- Fe1 Pt2, (101̄0) slab, ~15 Å thick, outermost Fe replaced by Os: hybrid DFT (HSE06) calculated E_gap 0.00 eV
- Ni3In4 in C2/m, (110) surface, 7.8 Å film: HISS calculated E_gap 0.00 eV
- Mo3 V3 W2 in Immm, #71, (100) facet, 4.6 Å thick film: hybrid DFT (HSE06) calculated E_gap 0.00 eV
- As3 Sn1 Zn2 in Cc, #9: HISS calculated E_gap 0.00 eV
- BaInGa2Ge in C2: hybrid DFT (HSE06) calculated E_gap 0.00 eV
- Al2 Te5 in P1̄, #2: HSE06+D3 calculated E_gap 1.46 eV
- Co2Pt3Cu in P4/mmm, (110) surface, 7.6 Å film: hybrid DFT (HSE06) calculated E_gap 0.00 eV
- Ga6 La2 Ni1 in Fm3̄m, #225, (111) facet, 5.1 Å thick film: hybrid DFT (HSE06) calculated E_gap 0.00 eV
- I1 N3 Rb2 in P4/mbm, #127, (100) facet, 9.3 Å thick film: DFT (r2SCAN) calculated E_gap 4.50 eV
- Mn3 Mo1 Ti2, (110) slab, ~8 Å thick, outermost Mn replaced by Re: DFT (r2SCAN) calculated E_gap 0.00 eV
- Zr2ZnIn in I4/mmm: LDA (VWN) calculated E_gap 0.00 eV
- Cd1 H1 Rb2 Sb1 in P2₁/m, #11: HISS+SOC calculated E_gap 2.21 eV
- L12 TiRh₃: HSEsol calculated E_gap 0.00 eV; vs experiment: band gap 0 eV (a metal, no gap)
- ZrTiN in Pmn21, (100) surface, 4.7 Å film: DFT (r2SCAN) calculated E_gap 0.00 eV
- Cu1 Eu4 Ga8 Zn7 in I4̄2m, #121: hybrid DFT (HSE06) (remark: not the ground state) calculated E_gap 0.00 eV
- BaCaPb in P4/nmm: HISS calculated E_gap 0.71 eV